DFT results

reaction H2O* + O* → 2 OH* on Ru(0001) precovered with 11.8 O per nm², periodic surface cell of 1.02 square nanometres
functional: rev-vdW-DF2
remark: this method missed its lab check on clean surfaces' barriers; the layer rearranges into a higher form than its reference, and a lower one may exist
activation barrier with respect to the separately adsorbed reactants: 0.85 eV

gaseous FeCp2⁺, doublet, cation of: bis(cyclopentadienyl)iron
functional: ωB97X-D3(BJ)
zero point energy (ZPE): 4.682 eV

La-doped rutile TiO2 with 2 La replacing Ti and 1 O vacancy per 8 formula units, most stable ordering in the search, (001) layer under 0% equibiaxial strain, P1 phase, a ≤ b along the ideal rutile axes
functional: r²SCAN+rVV10
remark: this method missed its lab check; the rutile cell is partly reconstructed; r2SCAN+rVV10 missed a lab check of how strain shifts anatase's soft mode; undoped rutile TiO2 comes out much too soft
a-axis soft-mode frequency: 182 cm⁻¹
frequency of the soft mode polarized along b: 315 cm⁻¹
soft-mode frequency along the c axis: 412 cm⁻¹
proportion of the ionic dielectric response along a arising from the soft phonon: 0.14
Δε_soft/ε_ion along b: 0.11
proportion of the ionic dielectric response along c arising from the soft phonon: 0.09

pair of neutral Y and Zr atoms in vacuum, unrestricted formalism, lowest electronic state obtained
functional: scalar-relativistic r²SCAN
net number of unpaired spins at a separation of 0.7 Å: 1
net number of unpaired spins at a separation of 0.8 Å: 1
net number of unpaired spins at a separation of 0.9 Å: 1
net number of unpaired spins at a separation of 1 Å: 3
net number of unpaired spins at a separation of 1.1 Å: 1
net number of unpaired spins at a separation of 1.2 Å: 3